Computed values

r2SCAN-D4/SMD//B3LYP-D4 run on OH⁻-mediated Ge–O cleavage of Ge(OH)F2-OSiH3, a cluster model of oxidized SiGe, in aqueous solution, 3 further explicit waters, etchant at 1 mol/L, associative path (remark: this method missed its lab check) finished: Gibbs free energy of the reactant complex relative to the separated reactants at 25 °C = -31.6 kJ mol⁻¹, ΔG of TS1 for Ge-O bond formation at 25 °C with respect to the separate reactants = -19.4 kJ mol⁻¹, Gibbs energy change from the separated reactants to the first intermediate (adduct) at 25 °C = -32.9 kJ mol⁻¹, Gibbs energy ΔG at 25 °C of transition state 2 (2 hydrogen transfers) referenced to infinitely separated reactants = -31.3 kJ mol⁻¹, ΔG of the second intermediate vs. separated reactants (adduct, 25 °C) = -97.7 kJ mol⁻¹, ΔG(TS3, Ge–O formation) vs. separated reactants at 25 °C = -72.1 kJ mol⁻¹
ωB97M-V/SMD//B3LYP-D4 run on the aqueous oxidation of the Ge-Ge bond of Ge(OH)2-Ge on an edge of a ten-atom cage cut from germanium and capped with H, as on a (100) face (a cluster model of germanium) by HO2⁻, 3 further explicit waters, etchant at 1 mol/L, multistep oxidation (remark: this method missed its lab check) finished: Gibbs free energy of the reactant complex relative to the separated reactants at 25 °C = 6.3 kJ mol⁻¹, ΔG of TS1 for Ge-O bond formation at 25 °C with respect to the separate reactants = 32.1 kJ mol⁻¹, Gibbs free energy of the intermediate (adduct) relative to the separated reactants at 25 °C = 10.6 kJ mol⁻¹, relative Gibbs energy of TS2 at 25 °C (forming Ge-O, breaking Ge-Ge and O-O, transferring H, separated reactants = 0) = 67.4 kJ mol⁻¹, Gibbs free energy of the product complex relative to the separated reactants at 25 °C = -356.1 kJ mol⁻¹
PBE0-D3(BJ)/SMD//B3LYP-D4 run on the aqueous cleavage of the Si-Si bond of SiH(SiH3)F-SiH3 (a cluster model of silicon) by acid hydrolysis with H3O⁺, 3 further explicit waters, etchant at 1 mol/L, associative path (remark: this method missed its lab check; probably too high, as the hydronium must stay beside the bond) finished: Gibbs free energy of the reactant complex relative to the separated reactants at 25 °C = 35.6 kJ mol⁻¹, Gibbs free energy of the intermediate (adduct) relative to the separated reactants at 25 °C = 64.0 kJ mol⁻¹, TS2 free energy relative to the sum of the isolated reactants (Si-Si breaking, transfer of 2 H, T = 25 °C) = 154.0 kJ mol⁻¹, Gibbs free energy of the product complex relative to the separated reactants at 25 °C = -39.9 kJ mol⁻¹
ωB97M-V/SMD//B3LYP-D4 run on hydrolysis of the Si-Si bond in Si(OH)3-SiH2SiH3 (a cluster model of silicon) in aqueous solution, 3 further explicit waters, in pure water, associative path (remark: this method missed its lab check) finished: Gibbs free energy of the reactant complex relative to the separated reactants at 25 °C = 9.9 kJ mol⁻¹, Gibbs energy change from the separated reactants to the first intermediate (adduct) at 25 °C = 49.9 kJ mol⁻¹, relative Gibbs free energy of transition state 2 at 25 °C (Si–Si bond cleavage and H transfer, separated reactants taken as zero) = 90.2 kJ mol⁻¹, free energy of intermediate 2, with the bond cleaved and a new group on the centre, relative to the isolated reactants at 25 °C = 57.2 kJ mol⁻¹, G_rel of the 3rd TS (2 H transfers, T = 25 °C, separated reactants as reference) = 64.0 kJ mol⁻¹, Gibbs free energy of the product complex relative to the separated reactants at 25 °C = -92.4 kJ mol⁻¹
PBE0-D3(BJ)/SMD//B3LYP-D4 run on the aqueous cleavage of the Si-Sb bond of Si(OH)3-SbH2 (a cluster model of antimony-doped silicon) by HF2⁻, 3 further explicit waters, etchant at 1 mol/L, associative path (remark: this method missed its lab check) finished: Gibbs free energy of the reactant complex relative to the separated reactants at 25 °C = 6.1 kJ mol⁻¹, ΔG of TS1 for Si-F bond formation at 25 °C with respect to the separate reactants = 57.3 kJ mol⁻¹, Gibbs energy change from the separated reactants to the first intermediate (adduct) at 25 °C = 36.8 kJ mol⁻¹, free energy of intermediate 2, with the bond cleaved and a new group on the centre, relative to the isolated reactants at 25 °C = -8.3 kJ mol⁻¹, relative Gibbs energy of the third transition state (hydrogen transfer, 25 °C, separated reactants = 0) = 5.1 kJ mol⁻¹, Gibbs free energy of the product complex relative to the separated reactants at 25 °C = -70.7 kJ mol⁻¹
ωB97M-V/SMD//B3LYP-D4 run on Si–O bond cleavage in the silicon oxynitride cluster model Si(OH)3-OSi(NH2)3 by HF in aqueous solution, 3 further explicit waters, etchant at 1 mol/L, associative path (remark: this method missed its lab check) finished: Gibbs free energy of the reactant complex relative to the separated reactants at 25 °C = -15.2 kJ mol⁻¹, ΔG of TS1 for Si-F bond formation at 25 °C with respect to the separate reactants = 18.9 kJ mol⁻¹, Gibbs free energy of the intermediate (adduct) relative to the separated reactants at 25 °C = -8.1 kJ mol⁻¹, G_rel(TS2) at 25 °C (Si–O bond rupture, isolated reactants = 0) = 26.8 kJ mol⁻¹, Gibbs free energy of the product complex relative to the separated reactants at 25 °C = 5.6 kJ mol⁻¹
DLPNO-CCSD(T)/CBS//B3LYP-D4 plus ωB97M-V/SMD solvation run on breaking of the silicon-silicon bond in SiH2F-SiH3 (a molecular model of silicon) by the NH2O⁻ ion in water, 3 further explicit waters, etchant at 1 mol/L, associative path (remark: this method missed its lab check) finished: Gibbs free energy of the reactant complex relative to the separated reactants at 25 °C = 24.9 kJ mol⁻¹, Gibbs energy change from the separated reactants to the first intermediate (adduct) at 25 °C = -18.5 kJ mol⁻¹, Gibbs free energy of TS2 (Si–O bond formation) relative to the separated reactants at 25 °C = 23.8 kJ mol⁻¹, ΔG of the second intermediate vs. separated reactants (adduct, 25 °C) = 14.0 kJ mol⁻¹, Gibbs energy of the third transition state relative to the separated reactants, Si-Si breaks, 25 °C = 22.6 kJ mol⁻¹, relative free energy ΔG of the bond-cleaved intermediate Int3 bearing a new group on the centre at 25 °C (separated reactants taken as zero) = -21.7 kJ mol⁻¹
r2SCAN-D4/SMD//B3LYP-D4 run on acid (H3O⁺) hydrolysis of the Ti–O bond of the Ti silicate cluster model TiF3–OSi(OH)3 in water, 3 further explicit waters, etchant at 1 mol/L, hydrolysis (remark: this method missed its lab check; includes the metal's uptake of water; the metal may hold too few waters; forms with a further bridge, which can be much lower, were left out) finished: Gibbs free energy of the reactant complex relative to the separated reactants at 25 °C = -14.7 kJ mol⁻¹, Gibbs free energy of activation for Ti–O bond cleavage at 25 °C relative to the separated reactants = 35.2 kJ mol⁻¹, Gibbs free energy of the product complex relative to the separated reactants at 25 °C = -9.9 kJ mol⁻¹
ωB97M-V/SMD//B3LYP-D4 run on aqueous-phase Si–Si bond scission by water (aided by NH3) in the Si(SiH3)3-SiH3 cluster model of Si, 3 further explicit waters, etchant at 1 mol/L, associative path (remark: this method missed its lab check) finished: Gibbs free energy of the reactant complex relative to the separated reactants at 25 °C = 30.5 kJ mol⁻¹, Gibbs free energy of the first transition state (Si-O bond formation and H transfer) relative to the separated reactants at 25 °C = 86.1 kJ mol⁻¹, Gibbs energy change from the separated reactants to the first intermediate (adduct) at 25 °C = 77.1 kJ mol⁻¹, ΔG(separated reactants → TS2) for Si–Si bond cleavage at 25 °C = 110.5 kJ mol⁻¹, free energy of intermediate 2, with the bond cleaved and a new group on the centre, relative to the isolated reactants at 25 °C = 97.2 kJ mol⁻¹, Gibbs free energy of the product complex relative to the separated reactants at 25 °C = -15.4 kJ mol⁻¹
LC-ωPBE-D3(BJ)/SMD//B3LYP-D4 run on aqueous cleavage of the Si-O bond of Si(OH)3-OB(OH)3⁻ (a cluster model of borosilicate glass) by water (helped by NH3), 3 further explicit waters, etchant at 1 mol/L, associative path (remark: this method missed its lab check) finished: Gibbs free energy of the reactant complex relative to the separated reactants at 25 °C = 28.9 kJ mol⁻¹, Gibbs free energy of the first transition state (Si-O bond formation and H transfer) relative to the separated reactants at 25 °C = 64.6 kJ mol⁻¹, Gibbs energy change from the separated reactants to the first intermediate (adduct) at 25 °C = 61.6 kJ mol⁻¹, ΔG of the second intermediate vs. separated reactants (adduct, 25 °C) = 47.1 kJ mol⁻¹, free energy at 25 °C of the third activated complex (cleavage of the Si-O bond) with the separated reactants taken as zero = 55.7 kJ mol⁻¹, Gibbs free energy of the product complex relative to the separated reactants at 25 °C = 19.2 kJ mol⁻¹
PBE0-D3(BJ)/SMD//B3LYP-D4 run on the aqueous cleavage of the Si-O bond of Si(CF3)(OH)2-OSiH3 (a cluster model of a low-k film or a silane's monolayer) by HF with H3O⁺, 3 further explicit waters, etchant at 1 mol/L, its parts already together, associative path (remark: this method missed its lab check) finished: Gibbs free energy of the reactant complex relative to the separated reactants at 25 °C = 20.4 kJ mol⁻¹, Gibbs free energy of the first transition state (Si-F bond formation and H transfer) relative to the separated reactants at 25 °C = 44.0 kJ mol⁻¹, Gibbs energy change from the separated reactants to the first intermediate (adduct) at 25 °C = 27.3 kJ mol⁻¹, ΔG of the second intermediate vs. separated reactants (adduct, 25 °C) = 34.7 kJ mol⁻¹, free energy at 25 °C of the third activated complex (cleavage of the Si-O bond) with the separated reactants taken as zero = 38.7 kJ mol⁻¹, Gibbs free energy of the product complex relative to the separated reactants at 25 °C = 17.1 kJ mol⁻¹
r2SCAN-D4/SMD//B3LYP-D4 run on the aqueous cleavage of the Si-O bond of Si(OH)3-OH by acid hydrolysis with H3O⁺, 1 further explicit water, etchant at 1 mol/L, associative path (remark: this method missed its lab check; with so few waters the separated reactants lie too high, so the etchant seems too reactive) finished: Gibbs free energy of the reactant complex relative to the separated reactants at 25 °C = 19.8 kJ mol⁻¹, Gibbs free energy of the intermediate (adduct) relative to the separated reactants at 25 °C = 60.2 kJ mol⁻¹, Gibbs free energy of the product complex relative to the separated reactants at 25 °C = 20.0 kJ mol⁻¹
LC-ωPBE-D3(BJ)/SMD//B3LYP-D4 run on HF2⁻-mediated Si–Ge bond breaking with NH4⁺ participation in the SiGe model compound Si(OH)3-GeH3 in water, 3 further explicit waters, etchant at 1 mol/L, its parts already together, associative path (remark: this method missed its lab check) finished: Gibbs free energy of the reactant complex relative to the separated reactants at 25 °C = 11.7 kJ mol⁻¹, ΔG of TS1 for Si-F bond formation at 25 °C with respect to the separate reactants = 43.2 kJ mol⁻¹, Gibbs energy change from the separated reactants to the first intermediate (adduct) at 25 °C = 36.0 kJ mol⁻¹, G_rel(TS2) at 25 °C (Si–Ge bond rupture, isolated reactants = 0) = 61.1 kJ mol⁻¹, free energy of intermediate 2, with the bond cleaved and a new group on the centre, relative to the isolated reactants at 25 °C = 39.9 kJ mol⁻¹, G_rel of the 3rd TS (2 H transfers, T = 25 °C, separated reactants as reference) = 44.8 kJ mol⁻¹
LC-ωPBE-D3(BJ)/SMD//B3LYP-D4 run on aqueous cleavage of the Ge-Si bond of Ge(OH)-Si at a corner of a ten-atom cage cut from silicon and capped with H, as on a (111) face, with Si elsewhere (a cluster model of SiGe) by OH⁻, 3 further explicit waters, etchant at 1 mol/L, associative path (remark: this method missed its lab check) finished: Gibbs free energy of the reactant complex relative to the separated reactants at 25 °C = 7.9 kJ mol⁻¹, ΔG of TS1 for Ge-O bond formation at 25 °C with respect to the separate reactants = 71.5 kJ mol⁻¹, Gibbs energy change from the separated reactants to the first intermediate (adduct) at 25 °C = 69.2 kJ mol⁻¹, free energy of intermediate 2, with the bond cleaved and a new group on the centre, relative to the isolated reactants at 25 °C = 83.9 kJ mol⁻¹, relative Gibbs energy of the third transition state (hydrogen transfer, 25 °C, separated reactants = 0) = 112.4 kJ mol⁻¹, Gibbs free energy of the product complex relative to the separated reactants at 25 °C = 17.0 kJ mol⁻¹
ωB97M-V/SMD//B3LYP-D4 run on Si-O bond hydrolysis of Si(OH)3-OH with HF assistance in aqueous medium, 3 further explicit waters, etchant at 1 mol/L, associative path (remark: this method missed its lab check) finished: Gibbs free energy of the reactant complex relative to the separated reactants at 25 °C = 19.8 kJ mol⁻¹, ΔG of TS1 for Si-O bond formation at 25 °C with respect to the separate reactants = 63.5 kJ mol⁻¹, Gibbs energy change from the separated reactants to the first intermediate (adduct) at 25 °C = 62.6 kJ mol⁻¹, ΔG of the second intermediate vs. separated reactants (adduct, 25 °C) = 83.1 kJ mol⁻¹, G_rel of the 3rd intermediate (adduct, T = 25 °C, zero at isolated reactants) = 62.3 kJ mol⁻¹, Gibbs free energy of the product complex relative to the separated reactants at 25 °C = 18.9 kJ mol⁻¹
ωB97M-V/C-PCM//B3LYP-D4 run on the aqueous cleavage of the Si-N bond of SiF3-N(SiH3)2 (a cluster model of silicon nitride) by OH⁻, 6 further explicit waters, etchant at 1 mol/L, associative path (remark: this method missed its lab check) finished: Gibbs free energy of the reactant complex relative to the separated reactants at 25 °C = 35.8 kJ mol⁻¹, Gibbs energy change from the separated reactants to the first intermediate (adduct) at 25 °C = -78.7 kJ mol⁻¹, ΔG of the second intermediate vs. separated reactants (adduct, 25 °C) = -38.4 kJ mol⁻¹, G_rel of the 3rd TS (3 H transfers, T = 25 °C, separated reactants as reference) = 7.1 kJ mol⁻¹, G_rel of the 3rd intermediate (adduct, T = 25 °C, zero at isolated reactants) = -60.3 kJ mol⁻¹, Gibbs free energy of the product complex relative to the separated reactants at 25 °C = -89.4 kJ mol⁻¹
ωB97M-V/C-PCM//B3LYP-D4 run on Si-N cleavage reaction in the SiN_x wet etch by aqueous H3PO4 (model cluster SiF3-N(SiH3)2), 4 further explicit waters, etchant at 1 mol/L, associative path (remark: this method missed its lab check) finished: Gibbs free energy of the reactant complex relative to the separated reactants at 25 °C = 25.5 kJ mol⁻¹, ΔG of TS1 for Si-O bond formation at 25 °C with respect to the separate reactants = 28.1 kJ mol⁻¹, Gibbs energy change from the separated reactants to the first intermediate (adduct) at 25 °C = 6.9 kJ mol⁻¹, ΔG of TS2 vs. separated reactants (H transfer, 25 °C) = 42.7 kJ mol⁻¹, ΔG of the second intermediate vs. separated reactants (adduct, 25 °C) = 23.1 kJ mol⁻¹, free energy at 25 °C of the third activated complex (cleavage of the Si-N bond) with the separated reactants taken as zero = 30.5 kJ mol⁻¹
ωB97M-V/C-PCM//B3LYP-D4 run on aqueous reaction Si(OH)3-NHSiH3 + OH⁻ (Si–N scission, SiN_x cluster model), 4 further explicit waters, etchant at 1 mol/L, associative path (remark: this method missed its lab check) finished: Gibbs free energy of the reactant complex relative to the separated reactants at 25 °C = -17.7 kJ mol⁻¹, Gibbs free energy of the first transition state (Si-O bond formation and H transfer) relative to the separated reactants at 25 °C = 41.8 kJ mol⁻¹, Gibbs energy change from the separated reactants to the first intermediate (adduct) at 25 °C = 12.2 kJ mol⁻¹, ΔG of TS2 vs. separated reactants (H transfer, 25 °C) = 43.3 kJ mol⁻¹, ΔG of the second intermediate vs. separated reactants (adduct, 25 °C) = 29.1 kJ mol⁻¹, Gibbs free energy of the product complex relative to the separated reactants at 25 °C = -43.5 kJ mol⁻¹
r2SCAN-D4/SMD//B3LYP-D4 run on aqueous AlCl2(H2O)-NHAl(OH)2(H2O) + HF reaction (Al–N cleavage, AlN cluster model), 3 further explicit waters, etchant at 1 mol/L, a path on which the metal first binds the new group (remark: this method missed its lab check; includes the metal's uptake of water; the metal may hold too few waters; forms with a further bridge, which can be much lower, were left out) finished: Gibbs free energy of the reactant complex relative to the separated reactants at 25 °C = -24.5 kJ mol⁻¹, Gibbs free energy of the first transition state (Al-F bond formation and H transfer) relative to the separated reactants at 25 °C = 5.2 kJ mol⁻¹, Gibbs free energy of the intermediate (bond intact, new non-water ligand on the metal) relative to the separated reactants at 25 °C = -48.6 kJ mol⁻¹, G_rel(TS2) at 25 °C (Al–N bond rupture, isolated reactants = 0) = 8.4 kJ mol⁻¹, Gibbs free energy of the product complex relative to the separated reactants at 25 °C = -106.1 kJ mol⁻¹
ωB97M-V/SMD//B3LYP-D4 run on splitting of AlF2(H2O)-OAl(OH)2(H2O) (Al2O3 model cluster) at the Al–O bond by H2O2 (its O–O bond remaining unbroken) under aqueous conditions, 3 further explicit waters, etchant at 1 mol/L, a path on which the metal first binds the new group (remark: this method missed its lab check; includes the metal's uptake of water; the metal may hold too few waters; forms with a further bridge, which can be much lower, were left out) finished: Gibbs free energy of the reactant complex relative to the separated reactants at 25 °C = -36.8 kJ mol⁻¹, free-energy difference at 25 °C (first intermediate, with the bond intact and a non-water entering group attached to the metal, minus separated reactants) = -27.5 kJ mol⁻¹, Gibbs energy ΔG at 25 °C of transition state 2 (2 hydrogen transfers) referenced to infinitely separated reactants = -4.2 kJ mol⁻¹, relative Gibbs energy ΔG of INT2 (bond uncleaved, incoming non-water group bound to the metal, 25 °C, separated reactants as zero) = -24.5 kJ mol⁻¹, free energy at 25 °C of the third activated complex (cleavage of the Al-O bond) with the separated reactants taken as zero = 22.4 kJ mol⁻¹
LC-ωPBE-D3(BJ)/SMD//B3LYP-D4 run on the aqueous oxidation of the Si-Si bond of Si(SiH3)F2-SiH3 (a cluster model of silicon) by HO2⁻, 6 further explicit waters, etchant at 1 mol/L, multistep oxidation (remark: this method missed its lab check) finished: Gibbs free energy of the reactant complex relative to the separated reactants at 25 °C = 13.9 kJ mol⁻¹, Gibbs energy change from the separated reactants to the first intermediate (adduct) at 25 °C = 11.1 kJ mol⁻¹, ΔG of TS2 vs. separated reactants (H transfer, 25 °C) = 15.7 kJ mol⁻¹, ΔG of the second intermediate vs. separated reactants (adduct, 25 °C) = -32.2 kJ mol⁻¹, third-transition-state Gibbs energy measured from the separated reactants, for formation of the Si-O bond, breaking of the Si-Si and O-O bonds and transfer of H, 25 °C = 15.9 kJ mol⁻¹, Gibbs free energy of the product complex relative to the separated reactants at 25 °C = -583.7 kJ mol⁻¹
PBE0-D3(BJ)/SMD//B3LYP-D4 run on Hf-O hydrolysis step in acidic wet etching of HfO2 (modeled by the Hf(OH)F2-OHf(OH)3 cluster) with aqueous H3O⁺, 3 further explicit waters, etchant at 1 mol/L, hydrolysis (remark: this method missed its lab check; includes the metal's uptake of water; the metal may hold too few waters; forms with a further bridge, which can be much lower, were left out) finished: Gibbs free energy of the reactant complex relative to the separated reactants at 25 °C = -116.3 kJ mol⁻¹, Gibbs free energy of activation for Hf–O bond cleavage at 25 °C relative to the separated reactants = -53.5 kJ mol⁻¹, Gibbs free energy of the product complex relative to the separated reactants at 25 °C = -84.6 kJ mol⁻¹
ωB97M-V/SMD//B3LYP-D4 run on aqueous Si(OH)3-OSi(OH)3 + H3PO4 reaction (Si–O cleavage, SiO2 cluster model), no further explicit waters, etchant at 1 mol/L, associative path (remark: this method missed its lab check) finished: Gibbs free energy of the reactant complex relative to the separated reactants at 25 °C = -3.7 kJ mol⁻¹, Gibbs free energy of the first transition state (Si-O bond formation and H transfer) relative to the separated reactants at 25 °C = 76.0 kJ mol⁻¹, Gibbs free energy of the intermediate (adduct) relative to the separated reactants at 25 °C = 66.4 kJ mol⁻¹, Gibbs free energy of the product complex relative to the separated reactants at 25 °C = 20.5 kJ mol⁻¹
ωB97M-V/C-PCM//B3LYP-D4 run on HO2⁻ oxidation of the Si-Si bond in SiF3-Si(SiH3)(GeH3)2, a cluster model of SiGe, in water, 3 further explicit waters, etchant at 1 mol/L, multistep oxidation (remark: this method missed its lab check) finished: Gibbs free energy of the reactant complex relative to the separated reactants at 25 °C = 19.3 kJ mol⁻¹, Gibbs free energy of the intermediate (adduct) relative to the separated reactants at 25 °C = -65.0 kJ mol⁻¹, relative Gibbs energy of TS2 at 25 °C (forming Si-O, breaking Si-Si and O-O, transferring H, separated reactants = 0) = -27.9 kJ mol⁻¹, Gibbs free energy of the product complex relative to the separated reactants at 25 °C = -583.0 kJ mol⁻¹
ωB97M-V/C-PCM//B3LYP-D4 run on aqueous cleavage of the Si-As bond of SiH2(OH)-AsH2 (a cluster model of arsenic-doped silicon) by water (helped by H3PO4), 3 further explicit waters, etchant at 1 mol/L, direct path with no adduct (remark: this method missed its lab check) finished: Gibbs free energy of the reactant complex relative to the separated reactants at 25 °C = 23.6 kJ mol⁻¹, G_rel of the first TS (H transfer) at 25 °C, referenced to the free reactants = 96.9 kJ mol⁻¹, free energy of the intermediate before bond cleavage with respect to the isolated reactants at 25 °C = 92.9 kJ mol⁻¹, Gibbs energy of the second transition state relative to the separated reactants (Si-O forms, Si-As breaks and H transfer, 25 °C) = 94.4 kJ/mol, Gibbs free energy of the product complex relative to the separated reactants at 25 °C = -41.5 kJ mol⁻¹
r2SCAN-D4/SMD//B3LYP-D4 run on aqueous oxidation of the Si-Si bond of SiH(OH)-SiH2 in the ring SiH(OH)(SiH2)5 (a cluster model of amorphous silicon) by H2O2, 3 further explicit waters, etchant at 1 mol/L, multistep oxidation (remark: this method missed its lab check) finished: Gibbs free energy of the reactant complex relative to the separated reactants at 25 °C = 13.7 kJ mol⁻¹, free energy of TS1 with respect to the isolated reactants at 25 °C (Si–O formation with 3 H transfers) = 69.8 kJ mol⁻¹, Gibbs free energy of the intermediate (adduct) relative to the separated reactants at 25 °C = 57.2 kJ mol⁻¹, ΔG(isolated reactants → TS2) at 25 °C (Si-O formation, Si-Si and O-O cleavage and 2 H transfers in TS2) = 53.3 kJ mol⁻¹, Gibbs free energy of the product complex relative to the separated reactants at 25 °C = -492.5 kJ mol⁻¹
r2SCAN-D4/SMD//B3LYP-D4 run on the aqueous cleavage of the Si-Si bond of SiF3-Si(OH)3 (a cluster model of silicon) by HF2⁻, 3 further explicit waters, etchant at 1 mol/L, associative path (remark: this method missed its lab check) finished: Gibbs free energy of the reactant complex relative to the separated reactants at 25 °C = -8.1 kJ mol⁻¹, Gibbs energy change from the separated reactants to the first intermediate (adduct) at 25 °C = -32.4 kJ mol⁻¹, ΔG(TS2, Si–F formation + H transfer) vs. separated reactants at 25 °C = -10.1 kJ mol⁻¹, ΔG of the second intermediate vs. separated reactants (adduct, 25 °C) = -20.2 kJ mol⁻¹, Gibbs energy of the third transition state relative to the separated reactants, Si-Si breaks, 25 °C = 41.7 kJ mol⁻¹, relative free energy ΔG of the bond-cleaved intermediate Int3 bearing a new group on the centre at 25 °C (separated reactants taken as zero) = 27.3 kJ mol⁻¹
PBE0-D3(BJ)/SMD//B3LYP-D4 run on the aqueous cleavage of the Si-O bond of Si(OSiH3)F2-OSiH3 (a cluster model of SiO2) by OH⁻, 4 further explicit waters, etchant at 1 mol/L, associative path (remark: this method missed its lab check) finished: Gibbs free energy of the reactant complex relative to the separated reactants at 25 °C = 35.6 kJ mol⁻¹, Gibbs free energy of the first transition state (Si-O bond formation and H transfer) relative to the separated reactants at 25 °C = 38.5 kJ mol⁻¹, Gibbs free energy of the intermediate (adduct) relative to the separated reactants at 25 °C = -41.9 kJ mol⁻¹, G_rel(TS2) at 25 °C (Si–O bond rupture, isolated reactants = 0) = 17.3 kJ mol⁻¹, Gibbs free energy of the product complex relative to the separated reactants at 25 °C = -34.1 kJ mol⁻¹
PBE0-D3(BJ)/SMD//B3LYP-D4 run on oxidative attack by H2O2 on the Si–H bond of SiH2(OH)-H in water, 3 further explicit waters, etchant at 1 mol/L, multistep oxidation (remark: this method missed its lab check) finished: Gibbs free energy of the reactant complex relative to the separated reactants at 25 °C = 18.3 kJ mol⁻¹, Gibbs free energy of the intermediate (adduct) relative to the separated reactants at 25 °C = 69.0 kJ mol⁻¹, G_rel of TS2 (H–O formation + Si–H scission + O–O scission + H transfer, 25 °C, zero at isolated reactants) = 97.4 kJ mol⁻¹, Gibbs free energy of the product complex relative to the separated reactants at 25 °C = -426.0 kJ mol⁻¹
ωB97M-V/SMD//B3LYP-D4 run on aqueous GaF2(H2O)-NHGa(OH)2(H2O) + HF2⁻ reaction (Ga–N cleavage, GaN cluster model), 3 further explicit waters, etchant at 1 mol/L, a path on which the metal first binds the new group (remark: this method missed its lab check; includes the metal's uptake of water; the metal may hold too few waters; forms with a further bridge, which can be much lower, were left out) finished: Gibbs free energy of the reactant complex relative to the separated reactants at 25 °C = -6.3 kJ mol⁻¹, ΔG of TS1 for Ga-F bond formation at 25 °C with respect to the separate reactants = 16.2 kJ mol⁻¹, free-energy difference at 25 °C (first intermediate, with the bond intact and a non-water entering group attached to the metal, minus separated reactants) = -26.5 kJ mol⁻¹, Gibbs free energy of TS2 (Ga–F bond formation) relative to the separated reactants at 25 °C = 2.9 kJ mol⁻¹, relative Gibbs energy ΔG of INT2 (bond uncleaved, incoming non-water group bound to the metal, 25 °C, separated reactants as zero) = -37.5 kJ mol⁻¹, Gibbs free energy of the product complex relative to the separated reactants at 25 °C = -42.2 kJ mol⁻¹
PBE0-D3(BJ)/SMD//B3LYP-D4 run on breaking of the silicon-silicon bond in SiF3-SiH2F (a molecular model of silicon) by the HF2⁻ ion in water, 3 further explicit waters, etchant at 1 mol/L, associative path (remark: this method missed its lab check) finished: Gibbs free energy of the reactant complex relative to the separated reactants at 25 °C = 29.3 kJ mol⁻¹, Gibbs free energy of the first transition state (Si-O bond formation and H transfer) relative to the separated reactants at 25 °C = 31.9 kJ mol⁻¹, Gibbs energy change from the separated reactants to the first intermediate (adduct) at 25 °C = -6.6 kJ mol⁻¹, Gibbs energy of the second transition state relative to the separated reactants (Si-F forms, Si-O breaks and 3 H transfers, 25 °C) = 22.5 kJ/mol, ΔG of the second intermediate vs. separated reactants (adduct, 25 °C) = -24.7 kJ mol⁻¹, third transition-state free energy at 25 °C for silicon–fluorine bond formation with hydrogen transfer, referenced to infinitely separated reactants = -0.6 kJ mol⁻¹
LC-ωPBE-D3(BJ)/SMD//B3LYP-D4 run on neutral Ti–O bond hydrolysis in Ti(OH)F2–OTi(OH)3 (TiO2 cluster model) in water, 3 further explicit waters, in pure water, hydrolysis (remark: this method missed its lab check; includes the metal's uptake of water; the metal may hold too few waters; forms with a further bridge, which can be much lower, were left out) finished: Gibbs free energy of the reactant complex relative to the separated reactants at 25 °C = -15.8 kJ mol⁻¹, Gibbs free energy of activation for Ti–O bond cleavage at 25 °C relative to the separated reactants = 15.6 kJ mol⁻¹, Gibbs free energy of the product complex relative to the separated reactants at 25 °C = -0.1 kJ mol⁻¹